MgSnGe4O6, atomically thin sheet | MACE-MPA-0 (machine-learned potential) (remark: doubtful: the cell and its end members may not have kept one structure) | energy of mixing from MgSn5O6 and MgGe5O6 as such sheets -0.644 meV/atom